Within DFT (LDA), strontium calcium cadmium phosphide (SrCaCdP2) [Cmc2_1] (remark: doubtful: it includes the strain energy of another functional's geometry) is found to have an enthalpy of formation of -0.99 eV/atom.

Within PET-OMat-S (machine-learned potential), Nb5TaSe24I2 [Cccm] is found to have an enthalpy of formation of -0.57 eV/atom.

Li2PdZnO4 [P2/m] was studied in MACE-MPA-0 (machine-learned potential), where its enthalpy of formation equals -1.38 eV/atom.

Within DFT-PBEsol, Au3In3Sn intermetallic [R-3] is found to have an enthalpy of formation of -0.13 eV/atom.

Within SevenNet-0 (machine-learned potential), Ga4InN2As3 [R3m] is found to have an enthalpy of formation of -0.02 eV/atom.

Within DFT-r2SCAN, Sr2Ni3Pd3Sn intermetallic [P1] is found to have an enthalpy of formation of -0.28 eV/atom.

WRu2Zn intermetallic [P4/mmm] was studied in DFT-HSE06 (remark: doubtful: it includes the strain energy of another functional's geometry), where its enthalpy of formation equals -0.18 eV/atom.

Ti2MnIn intermetallic [P4/mmm] was studied in DFT-PBEsol, where its enthalpy of formation equals -0.28 eV/atom.

Pd8AuIn2 intermetallic [C2/m] was studied in r²SCAN+SOC (remark: doubtful: it includes the strain energy of another functional's geometry), where its enthalpy of formation equals -0.36 eV/atom.

Within SOGGA, Pb4GeSe5 [I4] (remark: doubtful: it includes the strain energy of another functional's geometry) is found to have an enthalpy of formation of -0.42 eV/atom.

PdFe4Ni2 intermetallic [P-1] was studied in MACE-MPA-0 (machine-learned potential), where its enthalpy of formation equals 0.03 eV/atom.

Sc4PN3 [Pm-3m] was studied in DFT-HSE06 (remark: doubtful: it includes the strain energy of another functional's geometry), where its enthalpy of formation equals -1.63 eV/atom.

lanthanum ruthenium aluminum oxide (La2RuAlO6) [R-3] was studied in DFT-r2SCAN, where its enthalpy of formation equals -2.97 eV/atom.

Within DFT-r2SCAN, ScPtSn [P63mc] is found to have an enthalpy of formation of -1.04 eV/atom.

An isolated sheet of Bi3Sb3S4Te5 [P1] (1 ML) was studied in DFT (LDA) (remark: doubtful: it includes the strain energy of another functional's geometry), where its enthalpy of formation equals -0.18 eV/atom.

Y2O2BrI [P4mm] was studied in DFT (LDA), where its enthalpy of formation equals -3.26 eV/atom.

Within revTPSS, SrZrPdTe3 [P21/m] (remark: doubtful: it includes the strain energy of another functional's geometry) is found to have an enthalpy of formation of -1.12 eV/atom.

Within PET-OMat-S (machine-learned potential), Co5Ni3Ag2 intermetallic [P3m1] is found to have an enthalpy of formation of 0.20 eV/atom.

Hf5S5Se3Te2 [Cm] was studied in DFT-r2SCAN (remark: doubtful: it includes the strain energy of another functional's geometry), where its enthalpy of formation equals -1.56 eV/atom.

Within DFT (LDA), tantalum gallium carbide (Ta2GaC) [R3m] (remark: doubtful: it includes the strain energy of another functional's geometry) is found to have an enthalpy of formation of -0.57 eV/atom.

Within DFT-PBEsol, Ni2AuGa intermetallic [Pmma] is found to have an enthalpy of formation of -0.24 eV/atom.

A sheet of Nb2WS6 [C2/m] (1 layer) was studied in HSE06+D3(BJ) (remark: doubtful: it includes the strain energy of another functional's geometry), where its enthalpy of formation equals -0.90 eV/atom.

HgCd5S3Se3 [Cm] was studied in optPBE-vdW (remark: doubtful: it includes the strain energy of another functional's geometry), where its enthalpy of formation equals -0.57 eV/atom.

Y3Zn2Al3 [Cmcm] was studied in MACE-MPA-0 (machine-learned potential), where its enthalpy of formation equals -0.46 eV/atom.

Cd2Zn4S2TeSe3 [Cm] was studied in vdW-DF-C09, where its enthalpy of formation equals -0.59 eV/atom.

Within DFT-r2SCAN, In4SbSe3 [I4/mmm] is found to have an enthalpy of formation of -0.47 eV/atom.

Within DFT-r2SCAN, Sn2Ca12SiGeO4 [Pmm2] is found to have an enthalpy of formation of -1.75 eV/atom.

In2MgS2Te2 [C2] was studied in mBEEF (remark: doubtful: it includes the strain energy of another functional's geometry), where its enthalpy of formation equals -0.75 eV/atom.

Sc3ZnAl2 intermetallic [P4/mmm] was studied in DFT-PBEsol, where its enthalpy of formation equals -0.45 eV/atom.

silver zinc gallium selenide (AgZnGaSe3) [Cm] was studied in DFT-r2SCAN, where its enthalpy of formation equals -0.62 eV/atom.

Sr3Y2Pt4 intermetallic [C2/m] was studied in SG4 (remark: doubtful: it includes the strain energy of another functional's geometry), where its enthalpy of formation equals -0.67 eV/atom.

scheelite NbLaO4 was studied in optB88-vdW, where its enthalpy of formation equals -3.58 eV/atom.